DFT results

Task: estimate the MS2 result for V substituting for Hf in HfZr2CN2 (P3m1) (1 in 4).
Answer: average DOS within approximately ±0.4 eV of the Fermi level 0.326 states/eV per atom

Task: estimate the DFT (PBE) result for substitutional zirconium on the hafnium site (site 5 of 5) in orthorhombic Hf₇TiC₄N₄ (Pmm2, #25) (1 in 14).
Answer: average DOS within approximately ±0.4 eV of the Fermi level 0.197 states/eV per atom

Q: What does r2SCAN+D3(BJ) give for trigonal TaWS₂Se₂ (P3m1, #156)?
A: The average DOS within approximately ±0.4 eV of the Fermi level is 0.337 states/eV per atom.

Task: estimate the DFT (LDA) result for CaCu5-type YCu5 (P6/mmm).
Answer: average DOS within approximately ±0.4 eV of the Fermi level 0.512 states/eV per atom

Task: estimate the DFT (PBEsol) result for substitutional phosphorus on the carbon site in hexagonal Sr₂Sc₂CAs₂ (P-6m2, #187) (1 in 4).
Answer: average DOS within approximately ±0.4 eV of the Fermi level 0.385 states/eV per atom

Q: What does DFT (PBEsol) give for cubic Be₄TiV (F-43m, #216)?
A: The average DOS within approximately ±0.4 eV of the Fermi level is 0.645 states/eV per atom, the spin polarization near EF is -34.93 % and the maximum site-projected spin moment is 1.378 μ_B.

Task: estimate the DFT (PBE) result for trigonal Ba₃TiNb₂O₉ (P-3m1, #164).
Answer: average DOS within approximately ±0.4 eV of the Fermi level 0.243 states/eV per atom and energy relative to the composition-weighted average of BaTiO₃ and BaNbO₃ in their Pm-3m forms -20.50 meV atom⁻¹

Q: What does r2SCAN+SOC give for Zr substituting for Hf in C15 HfZn2 (Fd-3m) (1 in 8)?
A: The average DOS within approximately ±0.4 eV of the Fermi level is 0.893 states/eV per atom.

Task: estimate the DFT (PBE) result for tetragonal RbWN₂F (P4/mmm, #123).
Answer: average DOS within approximately ±0.4 eV of the Fermi level 0.346 states/eV per atom

Q: What does DFT (r2SCAN) give for a sheet of Ti3S5Se?
A: The average DOS within approximately ±0.4 eV of the Fermi level is 0.117 states/eV per atom.

Task: estimate the r2SCAN+D3(BJ)-ATM result for substitutional scandium on the titanium site in orthorhombic TiTaSi₄ (F222, #22) (1 in 6).
Answer: average DOS within approximately ±0.4 eV of the Fermi level 0.248 states/eV per atom

Task: estimate the DFT (PBE) result for TiMoS2Te2 (P-6m2) (remark: doubtful).
Answer: average DOS within approximately ±0.4 eV of the Fermi level 0.589 states/eV per atom

Q: What does PBE+D3 give for substitutional lead on the indium site in monoclinic Ag₃In (C2/m, #12) (16.7% Pb)?
A: The average DOS within approximately ±0.4 eV of the Fermi level is 0.283 states/eV per atom.

Task: estimate the DFT (r2SCAN) result for hcp Al (P63/mmc).
Answer: average DOS within approximately ±0.4 eV of the Fermi level 0.413 states/eV per atom

Q: What does DFT (PBE) give for tetragonal TaSiAs (P4/nmm, #129)?
A: The average DOS within approximately ±0.4 eV of the Fermi level is 0.240 states/eV per atom.

Task: estimate the optB88-vdW result for trigonal Hf₂TiCN₂ (P3m1, #156).
Answer: average DOS within approximately ±0.4 eV of the Fermi level 0.292 states/eV per atom